α-cristobalite SiO2(101) with 4.9 single silanols per nm², band of the symmetric N-C stretch of CH3 bonded to N (mixed with the rock of CH3 bonded to N; one mode per cell) at the reacting site after the step O-H* + SiMe2(NMe2)2 → O-SiMe2(NMe2)* + HNMe2, 1.6 nm² cell by r²SCAN+rVV10 (remark: the product may have lower forms) -> mean length of the stretching bonds 1.469 Å, Cartesian force constant between the bond's two atoms (along the bond) 18.7 eV/Å², share of the named motion in the band 45 %